| Formula | Symmetry | Theory | Remark | Net moment [μB/atom] |
|---|---|---|---|---|
| Ce2Co3Ru | R-3m, #166 | DFT (r2SCAN) | - | 0.00 |
| La3Hg | Pm-3m | DFT (r2SCAN) | - | 0.00 |
| Hg8Cd7RhTe8Se8 | P1, #1 | r²SCAN+rVV10 | - | 0.00 |
| Pd5SiSb | P4/mmm, #123 | DFT (r2SCAN) | - | 0.00 |
| In4C3 | I-43d, #220 | r²SCAN+rVV10 | - | 0.00 |
| Sc23GaAl40O96 | C222, #21 | DFT (r2SCAN) | - | 0.00 |
| Ca2Nb3O8 | C2/m, #12 | DFT (r2SCAN) | - | 0.00 |
| Sc3InO2 | Pmmn, #59 | DFT (r2SCAN) | - | 0.00 |
| CdZr3N2 | P63/mmc, #194 | DFT (r2SCAN) | - | 0.00 |
| NdHf2F11 | Ibam, #72 | DFT (r2SCAN) | 4f moments left out | 0.00 |
| LiGa3As2Te2 | P-4m2, #115 | r²SCAN+rVV10 | - | 0.00 |
| Sc2Ti2O7 | C2/m | r²SCANh | - | 0.00 |